DFT results

Sc2Bi3SbTe9 in P1, neutral Bi vacancy (site 3 of 3), 30-atom cell by HLE16 (remark: doubtful: the moment doesn't fit the electron count, so bands are partly filled on this k-mesh) → net μ_spin per cell 1.398 μB, largest local spin magnetic moment μ_spin 0.325 μB
SrNi2TeO6 in R3, neutral point defect Cu_i, 40-atom host supercell by r²SCAN → net μ_spin per cell 1 μB, largest local spin magnetic moment μ_spin 1.616 μB
RbAlS2 in Ama2, neutral S-on-Al antisite, 48-atom cell by LDA → net μ_spin per cell 1 μB, largest local spin magnetic moment μ_spin 0.376 μB
Cd2HgS2Se in Imm2, point defect P_Se, sublattice concentration 1/5 by LDA (remark: doubtful: the moment doesn't fit the electron count, so bands are partly filled on this k-mesh) → net μ_spin per cell 0.745 μB, largest local spin magnetic moment μ_spin 0.184 μB
H2CuFe2As2O10 in P-1, neutral point defect Cu_i, 34-atom host supercell by vdW-DF-cx (remark: not the ground state; doubtful: the moment doesn't fit the electron count, so bands are partly filled on this k-mesh) → net μ_spin per cell 17.61 μB, largest local spin magnetic moment μ_spin 3.948 μB
ScIn4N5 in Cm, neutral point defect N_i, 30-atom host supercell by r²SCAN+rVV10 → net μ_spin per cell 1.016 μB, largest local spin magnetic moment μ_spin 0.309 μB
InGaAl4As6 in Pm, neutral point defect Ga_As (site 5 of 6), 24-atom host supercell by GGA-PBEsol (remark: doubtful) → net μ_spin per cell 0.152 μB, largest local spin magnetic moment μ_spin 0.022 μB
H2NiSeO5 in C2/c, neutral point defect Va_O (next to 2 H), 36-atom host supercell by WC → net μ_spin per cell 8 μB, largest local spin magnetic moment μ_spin 1.620 μB
LiSrCrF6 in P312, neutral point defect F_i, 27-atom host supercell by SCAN+rVV10 → net μ_spin per cell 8 μB, largest local spin magnetic moment μ_spin 2.826 μB
MgCdI4 in R-3m, In substituting for Cd, 1 in 4 by DSH (remark: doubtful: the k-mesh, or the interpolation on it, may be too coarse) → net μ_spin per cell 0.500 μB, largest local spin magnetic moment μ_spin 0.196 μB
Ti3VO8 in P2/m, point defect S_O (site 4 of 4), sublattice concentration 1/32 by r²SCAN → net μ_spin per cell 4 μB, largest local spin magnetic moment μ_spin 0.879 μB
A15 Nb3Rh, point defect Mn_Nb, sublattice concentration 1/24 by GGA-PBEsol (remark: doubtful) → net μ_spin per cell 1.989 μB
AcZn2PN4 in I-42m, neutral point defect P_Zn, 32-atom host supercell by GGA-PBEsol → net μ_spin per cell 1 μB, largest local spin magnetic moment μ_spin 0.155 μB
kesterite-type Cu2ZnGeTe4, vanadium at the Ge position, sublattice concentration 1/4 by r²SCAN (remark: doubtful: the moment doesn't fit the electron count, so bands are partly filled on this k-mesh) → net μ_spin per cell 1.895 μB, largest local spin magnetic moment μ_spin 2.099 μB
Ba2Ag2SeTeF2 in P4mm, neutral point defect H_i, 32-atom host supercell by AM05 → net μ_spin per cell 1 μB, largest local spin magnetic moment μ_spin 0.278 μB
hafnium trisulphide in P21/m, point defect Co_Hf, sublattice concentration 1/8 by rVV10 → net μ_spin per cell 0.976 μB, largest local spin magnetic moment μ_spin 0.485 μB
HfVCo4 in F-43m, neutral Co vacancy, 24-atom cell by MS-PBEl (remark: doubtful) → net μ_spin per cell 19.79 μB, largest local spin magnetic moment μ_spin 1.322 μB
Mg3Sc2SiO8 in Cm, neutral point defect Mg_Sc (site 1 of 2), 28-atom host supercell by LAK → net μ_spin per cell 1 μB, largest local spin magnetic moment μ_spin 0.550 μB
Zr2TiSiO8 in Cmm2, point defect Nb_Zr (site 1 of 2), sublattice concentration 1/8 by GGA-PBEsol → net μ_spin per cell 1 μB, largest local spin magnetic moment μ_spin 0.367 μB
InGaN2 in P-4m2, neutral N vacancy (next to 4 Ga), 32-atom cell by HSE (remark: doubtful) → net μ_spin per cell 0.500 μB, largest local spin magnetic moment μ_spin 0.038 μB
Ag3VTe4 in Pmn21, point defect I_Te (site 3 of 3), sublattice concentration 1/16 by r²SCAN → net μ_spin per cell 1.038 μB, largest local spin magnetic moment μ_spin 1.706 μB
post-perovskite magnesium metagermanate, point defect Ru_Ge, sublattice concentration 1/6 by AK13 → net μ_spin per cell 1.998 μB
delafossite copper(I) aluminate in R-3m, point defect Zr_Cu, sublattice concentration 1/16 by r²SCAN → net μ_spin per cell 3 μB
Ga8N7P in Cm, neutral point defect Va_Ga (site 5 of 6), 32-atom host supercell by r²SCAN+D3(BJ) (remark: doubtful: the moment doesn't fit the electron count, so bands are partly filled on this k-mesh) → net μ_spin per cell 1.667 μB, largest local spin magnetic moment μ_spin 0.521 μB
MgCd5Te6 in P-4m2, point defect P_Te (site 1 of 3), sublattice concentration 1/12 by r²SCAN (remark: doubtful) → net μ_spin per cell 0.430 μB, largest local spin magnetic moment μ_spin 0.074 μB
Ba3CaRu2O9 in P63/mmc, point defect Te_Ru, sublattice concentration 1/4 by r²SCAN+rVV10 (remark: not the ground state) → net μ_spin per cell 8 μB, largest local spin magnetic moment μ_spin 1.579 μB
RbCrSnSe4 in Pm, neutral point defect Va_Se (site 2 of 4), 28-atom host supercell by HISS → net μ_spin per cell 12 μB, largest local spin magnetic moment μ_spin 3.259 μB
wolframite-type InVO4 in P2/c, P substituting for O (2-fold site), 12.5% P by LDA+U → net μ_spin per cell 1 μB, largest local spin magnetic moment μ_spin 1.019 μB
tribarium silicate in I4/mcm, point defect Bi_Ba (10-fold site), sublattice concentration 1/12 by r²SCAN+D3(BJ)-ATM → net μ_spin per cell 1 μB
Cd4HgZn3Se8 in P3m1, neutral point defect Va_Cd (site 4 of 4), 48-atom host supercell by LDA (remark: doubtful) → net μ_spin per cell 0.188 μB, largest local spin magnetic moment μ_spin 0.045 μB
B2 TiZn, neutral point defect Ti_Zn, 32-atom host supercell by LDA (remark: doubtful: the moment doesn't fit the electron count, so bands are partly filled on this k-mesh) → net μ_spin per cell 0.515 μB, largest local spin magnetic moment μ_spin 0.255 μB
TiVRhGa in F-43m, Ru substituting for Rh, 1 in 8 by r²SCAN → net μ_spin per cell 23.04 μB, largest local spin magnetic moment μ_spin 2.408 μB